DFT results

| crystal | space group | case | functional | result |
|---|---|---|---|---|
| tetragonal ordered InSb0.5P0.5 | P-4m2 | - | LDA | Γ-point frequency of the computational cell's topmost phonon branch 294.8 cm^-1; enthalpy of mixing ΔH_mix from the F-43m end members InP and InSb 46.80 meV atom⁻¹ |
| cubic Al3BP4 | P-43m | - | SevenNet-l3i5+D3(BJ) (machine-learned potential) | Γ-point frequency of the computational cell's topmost phonon branch 569.2 cm^-1; enthalpy of mixing ΔH_mix from the F-43m end members BP and AlP 73.46 meV atom⁻¹ |
| CsRbH2 | P4/mmm | - | GGA-PBEsol | Γ-point frequency of the computational cell's topmost phonon branch 567.8 cm^-1; enthalpy of mixing ΔH_mix from the Fm-3m end members RbH and CsH 11.34 meV atom⁻¹ |
| cubic Ag2S | Pn-3m | - | GGA-PBE | Γ-point frequency of the computational cell's topmost phonon branch 353.1 cm^-1 |
| Hf4S4Te3Se | - | atomically thin sheet | PET-MAD-S 1.6 (machine-learned potential) | Γ-point frequency of the computational cell's topmost phonon branch 292.9 cm^-1 |
| orthorhombic HfZr2TiO8 | Amm2 | - | GGA-PBEsol | Γ-point frequency of the computational cell's topmost phonon branch 707.9 cm^-1 |
| defect chalcopyrite CdAl2Te4 | - | - | GGA-PBE | Γ-point frequency of the computational cell's topmost phonon branch 313.6 cm^-1 |
| orthorhombic La3Ag2Au2Sn4 | Imm2 | - | PET-MAD-S 1.6 (machine-learned potential) | Γ-point frequency of the computational cell's topmost phonon branch 172.3 cm^-1; enthalpy of mixing ΔH_mix from the C2/m end members La3Ag4Sn4 and La3Au4Sn4 0.028 meV atom⁻¹ |
| ZrSiGeO6 | P2 | - | rigid-ion Morse (force field) | Γ-point frequency of the computational cell's topmost phonon branch 1073 cm^-1 |
| tetragonal GeBi2Te4 | I-4m2 | - | r²SCAN | Γ-point frequency of the computational cell's topmost phonon branch 102.4 cm^-1 |
| monoclinic HfSnSiGeO8 | Cm | - | MACE-MPA-0 (machine-learned potential) | Γ-point frequency of the computational cell's topmost phonon branch 783.0 cm^-1 |
| cubic ordered Si0.875Ge0.125 | P-43m | - | LDA | Γ-point frequency of the computational cell's topmost phonon branch 509.3 cm^-1; mixing energy relative to Ge and Si in the Fd-3m structure 4.659 meV atom⁻¹ |